Computed values

According to HSE06, CaMgGa3 (I-4m2) has a volume of 21.0 Å³/atom.
According to WC, Sc2RuAl (Fm-3m, #225) has a volume of 17.3 Å³/atom.